First-principles data

crystal; case; method; remark; result
amorphous TiO2 with 4.1 OH per nm², carrying the product of O-H* + RuCpEt(CO)2 → O-Ru(C5H5)(CO)2* + C2H6; reaction Ru(C5H5)(CO)2* + H2 → RuH(C5H5)(CO)2* + H* (with that H on an atom that held the fragment), 1.46 nm² cell; r2SCAN+rVV10; one patch of a glass that a learned potential made; "dTS(H–O) of the bond formed in the reaction 1.97 Å; dTS(Ru–H) of the bond formed in the reaction 2.31 Å; H-H distance at the transition state, for a bond that the reaction breaks 0.77 Å; lower limit of the transition-state imaginary frequency 356 cm^-1; zero-point energy correction to the transition-state energy relative to the separated reactants 0.08 eV"
amorphous HfO2 with 6.7 OH/nm²; "reaction C5H10F3OSi* + H* → C5H11F3OSi at a full inhibitor layer of (dimethylamino)dimethyl(3,3,3-trifluoropropyl)silane (bound by SiMe2(C2H4CF3)(NMe2) + H* → SiC5H10F3* + C2H7N; 1.7 per nm²), 1.19 nm² cell"; r2SCAN+rVV10; one patch of a glass that a learned potential made; "dTS(H–O) of the bond formed in the reaction 1.09 Å; O–H separation at the saddle point for the bond that breaks 1.39 Å; O–Hf separation at the saddle point for the bond that breaks 2.24 Å; lower limit of the transition-state imaginary frequency 427 cm^-1; Ea(with ZPE) − Ea(without ZPE) -0.09 eV"
amorphous Si3N4 with 4.3 NH2 and 4.3 NH per nm²; reaction N-H* + Cu(dmap)2 → N-Cu(dmap)* + Hdmap (Cu(dmap)2 = bis(1-dimethylamino-2-propoxo)copper), 2.33 nm² cell; r2SCAN+rVV10; "one patch of a glass that a learned potential made; the slab has a lower form"; "dTS(H–O) of the bond formed in the reaction 1.09 Å; dTS(Cu–N) of the bond formed in the reaction 2.14 Å; N–H separation at the saddle point for the bond that breaks 1.50 Å; Cu–O separation at the saddle point for the bond that breaks 2.18 Å; Cu–N separation at the saddle point for the bond that breaks 2.07 Å; lower limit of the transition-state imaginary frequency 188 cm^-1"
amorphous-like RuO2 layer on Ru(0001) with 3.8 surface OH per nm² (modelling Ru's native oxide); "reaction C4H12NOSi* + H* → C4H13NOSi at a full inhibitor layer of bis(dimethylamino)dimethylsilane (bound by SiMe2(NMe2)2 + H* → SiC4H12N* + C2H7N; 1.9 per nm²), 1.57 nm² cell"; r2SCAN+rVV10; one patch of a glass that a learned potential made; "dTS(H–O) of the bond formed in the reaction 1.23 Å; O–H separation at the saddle point for the bond that breaks 1.20 Å; O-Ru interatomic distance at the TS geometry (shorter of two bonds broken in the reaction) 2.08 Å; longer of the two scissile O–Ru bond lengths in the TS geometry 3.65 Å; lower limit of the transition-state imaginary frequency 980 cm^-1; Ea(with ZPE) − Ea(without ZPE) -0.08 eV"
bare W(110); "reaction CHO2* + H2O → HCOOH + OH* at a full inhibitor layer of HCOOH (bound by HCOOH → CHO2* + ½ H2; 7.4 per nm²), 1.48 nm² cell"; r2SCAN+rVV10; -; "dTS(H–O) of the bond formed in the reaction 0.99 Å; O–H separation at the saddle point for the bond that breaks 2.09 Å; O-W interatomic distance at the TS geometry (shorter of two bonds broken in the reaction) 2.10 Å; longer of the two scissile O–W bond lengths in the TS geometry 4.32 Å; lower limit of the transition-state imaginary frequency 276 cm^-1; zero-point energy correction to the transition-state energy relative to the separated reactants 0.08 eV"
amorphous SiO2 with 4.1 OH per nm², carrying the product of O-H* + Ru(acac)2(CO)2 → O-Ru(acac)(CO)2* + Hacac; reaction Ru(acac)(CO)2* + H2 → RuH(CO)2* + Hacac, 1.45 nm² cell; r2SCAN+rVV10; "one patch of a glass that a learned potential made; the precursor's own reaction is doubtful; the slab has a lower form"; "dTS(H–O) of the bond formed in the reaction 1.26 Å; dTS(Ru–H) of the bond formed in the reaction 1.68 Å; H-H distance at the transition state, for a bond that the reaction breaks 1.11 Å; Ru-O interatomic distance at the TS geometry (shorter of two bonds broken in the reaction) 2.13 Å; longer of the two scissile Ru–O bond lengths in the TS geometry 2.25 Å; lower limit of the transition-state imaginary frequency 1135 cm^-1"
bare TiN(100); "reaction CH3O3S* + H2 → MeSO3H + H* at a full inhibitor layer of methanesulfonic acid (bound by MeSO3H → CH3SO3* + ½ H2; 5.6 per nm²), 1.78 nm² cell"; r2SCAN+rVV10; -; "dTS(H–O) of the bond formed in the reaction 1.06 Å; H-H distance at the transition state, for a bond that the reaction breaks 1.20 Å; O-Ti interatomic distance at the TS geometry (shorter of two bonds broken in the reaction) 2.19 Å; longer of the two scissile O–Ti bond lengths in the TS geometry 2.22 Å; lower limit of the transition-state imaginary frequency 904 cm^-1; zero-point energy correction to the transition-state energy relative to the separated reactants 0.10 eV"